First-principles data

MnInNO (Pmc21) by DFT-PBEsol (remark: not the ground state) => E$_f$ -0.53 eV atom⁻¹
H$_2$InI$_3$Br$_2$ (P1) by r2SCAN+D4 (remark: doubtful) => harmonic average of the effective mass of holes over crystal directions 2.244 m_0
ScAl$_5$N$_6$ (P3m1), -1.5% (0001) biaxial strain by DFT-PBEsol => atomic volume 10.8 Å3/atom
CaPbScIn (F$\bar{4}$3m) by DFT-PBEsol => atomic volume 25.3 Å3/atom